1. reaction HI* → H* + I* on Ru(0001) precovered with 1.3 cod per nm², 1.59 nm² cell, cod: 1,5-cyclooctadiene: rev-vdW-DF2 (remark: this method missed its lab check on clean surfaces' barriers; the clean surface's value is doubtful; the saddle is mainly another motion than the bond's breaking; the clean surface's cell may differ in width) energy of the transition state less that on the clean surface, both relative to the gas 0.21 eV
2. step Mo((CH<sub>3</sub>)<sub>3</sub>CN)2(N(CH<sub>3</sub>)<sub>2</sub>)2* ⟶ Mo((CH<sub>3</sub>)<sub>3</sub>CN)2(CH<sub>3</sub>NCH<sub>2</sub>)(N(CH<sub>3</sub>)<sub>2</sub>)* + H* over Mo(321) bearing 5.4 × 10¹⁴ CH<sub>3</sub> cm⁻², surface cell area 1.67 nm²: optB88-vdW//rev-vdW-DF2 (remark: the same calculation in rev-vdW-DF2 missed its lab check on clean surfaces' barriers; the barrier may be far too high, as the path may not begin at the reactant's lowest pose; the layer rearranges into a higher form than its reference, and a lower one may exist; the search may have missed a lower arrangement of the layer; the clean surface's value is doubtful) energy of the transition state less that on the clean surface, both relative to the gas 3.64 eV
3. reaction Rh(C2H4)2(acac)* → Rh(C2H4)2* + acac* on Rh(211) precovered with 4.5 Si per nm², 1.78 nm² cell, acac: acetylacetonate: r²SCAN+rVV10//rev-vdW-DF2 (remark: the same calculation in rev-vdW-DF2 missed its lab check on clean surfaces' barriers; the slab's lower magnetic state isn't used; it binds differently on the clean surface) energy of the transition state less that on the clean surface, both relative to the gas -0.25 eV